{"compound": "2×1 reconstruction of Si(100) saturated with one Cl per dimer atom, compared against amorphous SiO2 carrying 4.1 OH per nm²", "system": "initial uptake of tricarbonyl(trimethylenemethane)ruthenium with no inhibitor, precursor at 10 Pa", "method": "transition-state theory on r²SCAN+rVV10 (no better than guessing on published processes)", "remark": "this method missed its lab check on sticking probabilities; first steps on ideal surfaces, not a film's selectivity; one patch of a glass that a learned potential made; the limits are for a further step that takes 1 s or no time; the reference surface relaxed to a lower form; the slab has a lower form; this approach missed its lab check on selectivity", "lower bound on log10 of the ratio of the uptake rate on Cl-terminated Si to that on SiO2 at 250 °C": -11.0, "lower bound on log10 of the ratio of the uptake rate on Cl-terminated Si to that on SiO2 at 350 °C": -8.8, "upper limit at 250 °C of log10(uptake rate on Cl-terminated Si / uptake rate on SiO2)": -9.5, "upper limit at 350 °C of log10(uptake rate on Cl-terminated Si / uptake rate on SiO2)": -5.5}